| formula | symmetry | theory | free path beyond which half of the heat is carried at 300 K by the Boltzmann equation in r2SCAN [nm] | share of the heat-carrying phonons' scattering that is by four-phonon collisions at 300 K by the Boltzmann equation in r2SCAN [%] |
|---|---|---|---|---|
| Sr4Zr3O10 | Pbca | DFT (r2SCAN) | 19.8 | 9.0 |